Calculated properties

Ta₂C(101̄0) slab (P3̄1m), 10.9 Å thick layer by r2SCAN -> specific surface energy 3.5 J m-2
AuCu₂Zn(110) slab (Pmm2), 6.5 Å thick layer by vdW-DF-C09 (remark: doubtful: it includes the strain energy of another functional's geometry) -> specific surface energy 1.7 J m-2
Rh₄Pt₅(100) slab (I4/mmm), 8.2 Å thick layer by r2SCAN+D3(BJ)-ATM -> specific surface energy 2.6 J m-2
Ni3B (I-4), (100) surface, 8.3 Å film by r2SCAN -> specific surface energy 2.5 J m-2
La₃Bi₂Se(101̄0) slab (P3̄m1), 15.7 Å thick layer by HSE06 (remark: doubtful: it includes the strain energy of another functional's geometry) -> specific surface energy 1.2 J m-2
Ca₂Zn₃(100) slab (Immm), 6.6 Å thick layer by r2SCAN -> specific surface energy 0.9 J m-2
L10 VIr(101) slab (P4/mmm), 8.7 Å thick layer by LDA (remark: doubtful: it includes the strain energy of another functional's geometry) -> specific surface energy 3.0 J m-2
V₅Al₃(100) slab (I4̄m2), 3.7 Å thick layer by HSE06 (remark: doubtful: it includes the strain energy of another functional's geometry) -> specific surface energy 2.4 J m-2
Zr₂Co₂Sn(100) slab (P4/mbm), 10.6 Å thick layer by HSE06 (remark: doubtful: it includes the strain energy of another functional's geometry) -> specific surface energy 1.9 J m-2
hcp Co(0001) slab, 6.0 Å thick layer by HSE06 (remark: doubtful: it includes the strain energy of another functional's geometry) -> specific surface energy 1.6 J m-2 [measured: Co (β (HCP), P63/mmc): mean surface energy = 2.1 J/m²]
NiCuTe(110) slab (F4̄3m), 8.2 Å thick layer by r2SCAN (remark: doubtful: it includes the strain energy of another functional's geometry) -> specific surface energy 0.8 J m-2
CrMn₂C(110) slab (Cmcm), 12.6 Å thick layer by r2SCAN (remark: doubtful) -> specific surface energy 2.0 J m-2
CaY₄Rh₅(110) slab (P4/mmm), 9.6 Å thick layer by HSE12s (remark: doubtful: it includes the strain energy of another functional's geometry) -> specific surface energy 1.3 J m-2
LaNiO₃(112̄0) slab (R3̄c), 5.4 Å thick layer by PBEsol -> specific surface energy 1.1 J m-2
MgSn₂Sb₂(110) slab (Cmc2₁), 9.1 Å thick layer by r2SCAN+SOC (remark: doubtful: it includes the strain energy of another functional's geometry) -> specific surface energy 0.4 J m-2
BaTeSe(010) slab (Imm2), 11.0 Å thick layer by PET-MAD-S 1.6 (machine-learned potential) -> specific surface energy 0.4 J m-2
HfZrSbAs (P-6m2), (11-20) surface, 5.8 Å film by HSE06 (remark: doubtful: it includes the strain energy of another functional's geometry) -> specific surface energy 1.5 J m-2
V₉Mo(100) slab (C2/m), 12.2 Å thick layer by PBEsol -> specific surface energy 3.2 J m-2
Nb6WPt (I4/mmm), (100) surface, 11.4 Å film by HSE06 (remark: doubtful: it includes the strain energy of another functional's geometry) -> specific surface energy 2.5 J m-2
IrRhAl₂(110) slab (Fm3̄m), 6.3 Å thick layer by sX-LDA (remark: doubtful: it includes the strain energy of another functional's geometry) -> specific surface energy 2.2 J m-2
V5Sb4 (I4/m), (110) surface, 20.7 Å film by PBEsol -> specific surface energy 0.7 J m-2
In3P2Sb (Cmc21), (110) surface, 12.7 Å film by r2SCAN -> specific surface energy 0.5 J m-2
YInV₂O₈(100) slab (I4̄m2), 7.0 Å thick layer by r2SCAN -> specific surface energy 0.6 J m-2
K₂AgAuTe₂(112̄0) slab (P6̄m2), 4.7 Å thick layer by HSE06 (remark: doubtful: it includes the strain energy of another functional's geometry) -> specific surface energy 0.3 J m-2